Calculated properties

Calculations on La6GdSe8 [Fm-3m] (-3.6% biaxial strain in the (001) plane) with DFT (PBEsol) yield an electronic density of states near the Fermi level (within about 0.4 eV) of 0.760 states/eV per atom, a DOS spin polarization near EF of -38.21 %, a maximum spin magnetic moment on a single atom of 6.896 μB, an E(ε) − E(0) of 45.99 meV/atom and an average of the two in-plane principal stresses (tension taken as positive) of -7.889 GPa.
With WC, we obtain for ZrHfN2 [P3m1] an electronic density of states near the Fermi level (within about 0.4 eV) of 0.302 states/eV per atom.
With DFT-LDA, we obtain for Nb2Ni [Cmmm] (Amm2 order) an electronic density of states near the Fermi level (within about 0.4 eV) of 1.102 states/eV per atom.
With DFT (PBEsol), we obtain for V5S6 [P-31c] an electronic density of states near the Fermi level (within about 0.4 eV) of 0.656 states/eV per atom.
With r2SCAN meta-GGA, we obtain for TiIrSi [Pnma] an electronic density of states near the Fermi level (within about 0.4 eV) of 0.609 states/eV per atom.
Calculations on Pd4Cu3Ga [Fmmm] with rMS-RPBEl yield an electronic density of states near the Fermi level (within about 0.4 eV) of 0.257 states/eV per atom.
Calculations on Nb6C5N [P-31m] with DFT-LDA yield an electronic density of states near the Fermi level (within about 0.4 eV) of 0.440 states/eV per atom.
Calculations on Ta6CrOsRu4 [Immm] (at 1.5 GPa) with r2SCAN meta-GGA yield an electronic density of states near the Fermi level (within about 0.4 eV) of 0.819 states/eV per atom.
With DFT (PBEsol), we obtain for NbTa3C2 [C2/m] (+1.5% biaxial strain in the (001) plane) an electronic density of states near the Fermi level (within about 0.4 eV) of 0.323 states/eV per atom, an E(ε) − E(0) of 9.391 meV/atom and an average of the two in-plane principal stresses (tension taken as positive) of 7.138 GPa.
Calculations on SrRuCoO6 [P-31m] with BEEF-vdW yield an electronic density of states near the Fermi level (within about 0.4 eV) of 0.560 states/eV per atom, a DOS spin polarization near EF of -33.36 % and a maximum spin magnetic moment on a single atom of 1.078 μB.
Calculations on TiTa3Nb2Ru6 [P4mm] with HSE06 hybrid DFT yield an electronic density of states near the Fermi level (within about 0.4 eV) of 0.514 states/eV per atom.
Calculations on BaMnFeP2O8 [R3] with r2SCAN meta-GGA (remark: not the ground state; doubtful: two programs disagree under PBEsol) yield an electronic density of states near the Fermi level (within about 0.4 eV) of 0.208 states/eV per atom, a DOS spin polarization near EF of -99.98 % and a maximum spin magnetic moment on a single atom of 4.505 μB.